Within r2SCAN, ZnMgNaF6 (P4_2nm) is found to have a net magnetic moment μ of 0.11 μ_B/atom.
Within r2SCAN, Pt6RhRu2 (C2/m) is found to have a net magnetic moment μ of 0.00 μ_B/atom.
TiMg14Ca (Pm) was studied in r2SCAN, where its net magnetic moment μ equals 0.00 μ_B/atom.
FeSrOS (P2_1/m) was studied in r2SCAN, where its net magnetic moment μ equals 0.00 μ_B/atom.